Calculated properties

SrV4O9 [P4/n] | PBEsol+DMFT at 600 K, paramagnetic | largest instantaneous local magnetic moment along one axis from DMFT 1.60 μ_B | DMFT long-time local moment along one axis in the paramagnetic state, maximum over sites 1.02 μ_B | DMFT band gap in the paramagnetic phase 1.45 eV